Computed values

compound & symmetry & system & theory & remark & result \\
\hline
Y$_{2}$MgCu$_{2}$ & #127 & - & r2SCAN, for the best-conducting or the mean polarisation & - & energy of the lowest-lying plasmon mode for the most conducting or the mean polarization 12.62 eV \\
Ba$_{2}$Zn$_{2}$I & #166 & - & r2SCAN+rVV10, for the best-conducting or the mean polarisation & - & energy of the lowest-lying plasmon mode for the most conducting or the mean polarization 10.48 eV \\
MgHf2N3 & P-3m1 & wavelength: 633, thickness: 10 & PBEsol, for the best-conducting or the mean polarisation & - & energy of the lowest-lying plasmon mode for the most conducting or the mean polarization 1.54 eV; photon energy at which the interband ε$_{2}$ reaches 1 for the best-conducting or the mean polarization 1.53 eV \\
Sn$_{12}$As$_{2}$P$_{7}$ & #156 & - & r2SCAN, for the best-conducting or the mean polarisation & - & energy of the lowest-lying plasmon mode for the most conducting or the mean polarization 16.52 eV \\
FeSi-type ZrSb & - & - & r2SCAN+rVV10, for the best-conducting or the mean polarisation & - & energy of the lowest-lying plasmon mode for the most conducting or the mean polarization 17.34 eV \\
NaNb$_{2}$S$_{4}$ & #25 & - & r2SCAN+rVV10, for the best-conducting or the mean polarisation & - & energy of the lowest-lying plasmon mode for the most conducting or the mean polarization 0.93 eV \\
BaTl$_{2}$Pb$_{2}$ & #139 & - & r2SCAN, for the best-conducting or the mean polarisation & - & energy of the lowest-lying plasmon mode for the most conducting or the mean polarization 9.92 eV \\
Sr$_{2}$Mg$_{7}$P & #147 & wavelength: 850, thickness: 10 & r2SCAN, for the best-conducting or the mean polarisation & above a zero of ε1 at 0.54 eV that is too damped to count & energy of the lowest-lying plasmon mode for the most conducting or the mean polarization 10.74 eV \\